reaction Al(CH3CH(CH2)CH3)I* → Al(CH3CH(CH2)CH3)* + I* on Al/Cu-terminated η2-CuAl(001) (axes b < c < a) by harmonic transition-state theory on r2SCAN+rVV10//rev-vdW-DF2 (remark: the same calculation in rev-vdW-DF2 missed its lab check on barriers) -> log10 of the forward rate constant in s⁻¹ (200 °C) 10.2, log10 of the forward rate constant in s⁻¹ (300 °C) 10.5, log10 of the forward rate constant in s⁻¹ (400 °C) 10.8, log10 of the backward rate constant in s⁻¹ (300 °C, per site at unit coverages) 10.9
the reaction Si2H6* → SiH3SiH2* + H* on Si-terminated NbSi2(10-12) precovered with 5.2 I per nm², 1.53 nm² cell by harmonic transition-state theory on optB88-vdW//rev-vdW-DF2 (remark: the same calculation in rev-vdW-DF2 missed its lab check on clean surfaces' barriers; the surface itself rearranges; an adsorbed state may be short-lived; the layer rearranges into a higher form than its reference, and a lower one may exist; no saddle, as the path falls straight to the products) -> log10 of the forward rate constant in s⁻¹ (200 °C) 10.0, log10 of the forward rate constant in s⁻¹ (300 °C) 10.1, log10 of the forward rate constant in s⁻¹ (400 °C) 10.1
dissociation of adsorbed CH₂C(CH)O into adsorbed CH₂C(C)O and H on the Al/Ru-terminated RuAl(110) surface by harmonic transition-state theory on r2SCAN+rVV10//rev-vdW-DF2 (remark: the same calculation in rev-vdW-DF2 missed its lab check on barriers; the slab's lower magnetic state isn't used) -> log10 of the forward rate constant in s⁻¹ (200 °C) 6.2, log10 of the forward rate constant in s⁻¹ (300 °C) 7.5, log10 of the forward rate constant in s⁻¹ (400 °C) 8.3, log10 of the backward rate constant in s⁻¹ (300 °C, per site at unit coverages) 5.6
the reaction HCOOH* → HCO* + OH* on Ru(0001) precovered with 1.3 (Cp) per nm², 1.59 nm² cell by harmonic transition-state theory on rev-vdW-DF2 (remark: this method missed its lab check on clean surfaces' barriers) -> log10 of the forward rate constant in s⁻¹ (200 °C) 10.2, log10 of the forward rate constant in s⁻¹ (300 °C) 10.5, log10 of the forward rate constant in s⁻¹ (400 °C) 10.8
reaction Ni(tmeda)Cl2* + Al* → Ni(tmeda)Cl* + AlCl* on Al-terminated NiAl(100), tmeda: tetramethylethylenediamine by harmonic transition-state theory on r2SCAN+rVV10//rev-vdW-DF2 (remark: the same calculation in rev-vdW-DF2 missed its lab check on barriers; the barrier may be too low, as DFT didn't follow the whole path; the barrier may be far too high, as the path may not begin at the reactant's lowest pose) -> log10 of the forward rate constant in s⁻¹ (200 °C, per site at unit coverages) -0.1, log10 of the forward rate constant in s⁻¹ (300 °C, per site at unit coverages) 2.5, log10 of the forward rate constant in s⁻¹ (400 °C, per site at unit coverages) 4.3, log10 of the backward rate constant in s⁻¹ (300 °C, per site at unit coverages) 2.8
dissociation of adsorbed SiCl₂F into adsorbed SiCl₂ and F on the Co/Si-terminated CoSi₂(110) surface by harmonic transition-state theory on RPBE//rev-vdW-DF2 -> log10 of the forward rate constant in s⁻¹ (200 °C) 8.2, log10 of the forward rate constant in s⁻¹ (300 °C) 9.0, log10 of the forward rate constant in s⁻¹ (400 °C) 9.5, log10 of the backward rate constant in s⁻¹ (300 °C, per site at unit coverages) 10.7
Mo(CO)₆* → Mo(CO)₅* + CO* on silicon-terminated tetragonal MoSi₂(112) with 6.1 preadsorbed Cl/nm², 1.65 nm² cell by harmonic transition-state theory on r2SCAN+rVV10//rev-vdW-DF2 (remark: the same calculation in rev-vdW-DF2 missed its lab check on clean surfaces' barriers; the surface itself rearranges; the search may have missed a lower arrangement of the layer; may include a further rebuilding of the surface; may be too fast, as any rise to the separated fragments isn't counted) -> log10 of the forward rate constant in s⁻¹ (200 °C) -3.3, log10 of the forward rate constant in s⁻¹ (300 °C) -0.4, log10 of the forward rate constant in s⁻¹ (400 °C) 1.7, log10 of the reaction probability per collision from the gas (300 °C, if the layer doesn't block it) -12.3
dissociation of adsorbed Hf(NH₃)Br into adsorbed Hf(NH₂)Br and H on the Hf/N-terminated HfN(100) surface by harmonic transition-state theory on RPBE//rev-vdW-DF2 (remark: the barrier may be too low, as DFT didn't follow the whole path) -> log10 of the forward rate constant in s⁻¹ (200 °C) 9.3, log10 of the forward rate constant in s⁻¹ (300 °C) 9.8, log10 of the forward rate constant in s⁻¹ (400 °C) 10.2, log10 of the backward rate constant in s⁻¹ (300 °C, per site at unit coverages) -4.0